Simulation summary

tetragonal NaAg4Br5 [I4/mmm, tetragonal], +1.6% biaxial strain parallel to (001)
functional: HSE06
remark: without LO-TO splitting
highest phonon wavenumber at q = 0 (without LO–TO splitting): 162 cm^-1

monoclinic Na2Al2SSe3 [C2, monoclinic]
functional: PET-OMAD-S (machine-learned potential)
remark: without LO-TO splitting
highest phonon wavenumber at q = 0 (without LO–TO splitting): 422 cm^-1